DFT results

| compound | symmetry | functional | atomic volume [Å3/atom] |
|---|---|---|---|
| LiNb7O12 | P2_1/c | r2SCAN | 13 |